Calculated properties

crystal, symmetry, case, theory, result
IrCoZn₆, "Pmm2, #25", "Ga replacing Zn (Ga(Zn)) (site 1 of 4), substituted fraction x = 1/24", HSE, "near-Fermi-level density of states (DOS, window half-width ≈ 0.4 eV) 0.326 states/eV per atom"
Ca₂PdNi₃As₄, "P4̄m2, #115", "In replacing Pd (In(Pd)), substituted fraction x = 1/4", r²SCAN, "near-Fermi-level density of states (DOS, window half-width ≈ 0.4 eV) 0.448 states/eV per atom"
anti-ThCr2Si2-type La₂BiO₂, -, "Nb replacing La (Nb(La)), substituted fraction x = 1/10", mBEEF, "near-Fermi-level density of states (DOS, window half-width ≈ 0.4 eV) 0.285 states/eV per atom"
Sc₂Ni₁₂P₇, "P6̄, #174", "Hf replacing Sc (Hf(Sc)) (15-fold site), substituted fraction x = 1/4", HSE, "near-Fermi-level density of states (DOS, window half-width ≈ 0.4 eV) 0.316 states/eV per atom"
Ni₅AuAgIn₅, "Cm, #8", -, GGA-PBEsol, "near-Fermi-level density of states (DOS, window half-width ≈ 0.4 eV) 0.499 states/eV per atom"
TaW₃S₈, "Imm2, #44", "P replacing S (P(S)) (site 4 of 4), substituted fraction x = 1/16", GFN1-xTB (tight binding), "near-Fermi-level density of states (DOS, window half-width ≈ 0.4 eV) 0.334 states/eV per atom"
Hf₂ZnC, "P2₁/m, #11", "neutral C monovacancy (V(C)), 32-atom simulation cell", GGA-PBEsol, "near-Fermi-level density of states (DOS, window half-width ≈ 0.4 eV) 0.490 states/eV per atom"
AuCu4Sn, F-43m, -, HSE, "near-Fermi-level density of states (DOS, window half-width ≈ 0.4 eV) 0.319 states/eV per atom"
LaRuCoB₂, "I4̄m2, #119", -, r²SCAN, "near-Fermi-level density of states (DOS, window half-width ≈ 0.4 eV) 0.423 states/eV per atom"
WV₃Se₈, "Cm, #8", -, r2SCAN+D3(BJ), "near-Fermi-level density of states (DOS, window half-width ≈ 0.4 eV) 0.283 states/eV per atom; spin polarization near the Fermi level 1.38 %; maximum spin magnetic moment on a single atom 1.046 μ_B"
CaNi₄Sn₂, "I4/mcm, #140", -, GGA-PBEsol, "near-Fermi-level density of states (DOS, window half-width ≈ 0.4 eV) 0.668 states/eV per atom"
Hf₂Sb, "I4/mmm, #139", "Bi replacing Sb (Bi(Sb)), substituted fraction x = 1/16", optB88-vdW, "near-Fermi-level density of states (DOS, window half-width ≈ 0.4 eV) 0.700 states/eV per atom"
AlSnS₂, "R3̄m, #166", "neutral interstitial C (Cᵢ), 28-atom simulation cell", r2SCAN+SOC, "near-Fermi-level density of states (DOS, window half-width ≈ 0.4 eV) 0.127 states/eV per atom"
FeIn₂Se₄, "I4̄2m, #121", -, r²SCAN, "near-Fermi-level density of states (DOS, window half-width ≈ 0.4 eV) 0.122 states/eV per atom; spin polarization near the Fermi level -98.05 %; maximum spin magnetic moment on a single atom 3.369 μ_B"
BaCaLa₂Rh, "P4/mmm, #123", -, WC, "near-Fermi-level density of states (DOS, window half-width ≈ 0.4 eV) 1.094 states/eV per atom"
In₃AlN₃P, "P3m1, #156", "Sn replacing In (Sn(In)) (next to 4 N), substituted fraction x = 1/12", r²SCAN, "near-Fermi-level density of states (DOS, window half-width ≈ 0.4 eV) 0.098 states/eV per atom"
NbPd3, Pmmn, -, GGA-PBEsol, "near-Fermi-level density of states (DOS, window half-width ≈ 0.4 eV) 0.584 states/eV per atom"
Pd₂Ag₅, "P1̄, #2", "neutral Ag monovacancy (V(Ag)) (next to 8 Ag and 4 Pd), 28-atom simulation cell", HISS, "near-Fermi-level density of states (DOS, window half-width ≈ 0.4 eV) 0.201 states/eV per atom"
RhGa₄Al, "I4/mcm, #140", "Fe replacing Al (Fe(Al)), 25% Fe doping", HSE, "near-Fermi-level density of states (DOS, window half-width ≈ 0.4 eV) 0.311 states/eV per atom; spin polarization near the Fermi level 6.76 %; total spin moment per cell 2.796 μ_B; maximum spin magnetic moment on a single atom 3.210 μ_B"
Si2GeSn, Imm2, "neutral Ge vacancy, 32-atom cell", r²SCAN, "near-Fermi-level density of states (DOS, window half-width ≈ 0.4 eV) 0.191 states/eV per atom"
epsilon-Fe₅Al₈, -, "Ni replacing Fe (Ni(Fe)) (12-fold site), substituted fraction x = 1/10", r²SCAN, "near-Fermi-level density of states (DOS, window half-width ≈ 0.4 eV) 0.389 states/eV per atom; spin polarization near the Fermi level -36.59 %; total spin moment per cell 14.76 μ_B; maximum spin magnetic moment on a single atom 2.261 μ_B"
Zr4ZnGa, P4/mcc, -, GGA-PBEsol, "near-Fermi-level density of states (DOS, window half-width ≈ 0.4 eV) 1.130 states/eV per atom"
HfTi₂SnS₈, "P2/m, #10", "neutral interstitial O (Oᵢ), 24-atom simulation cell", rev-vdW-DF2, "near-Fermi-level density of states (DOS, window half-width ≈ 0.4 eV) 0.237 states/eV per atom"
EuZn₂Sn₂, "P4/nmm, #129", "neutral Sn monovacancy (V(Sn)) (5-fold site), 30-atom simulation cell", GGA-PBEsol, "near-Fermi-level density of states (DOS, window half-width ≈ 0.4 eV) 1.281 states/eV per atom; spin polarization near the Fermi level 76.55 %; total spin moment per cell 41.5 μ_B; maximum spin magnetic moment on a single atom 6.871 μ_B"